Computed values

Pb2In2O5 (P4/mmm) | LDA | volume: 14.9 Å^3/atom
orthorhombic Ga2STe2 (Imm2) | HSE06 | volume: 29.4 Å^3/atom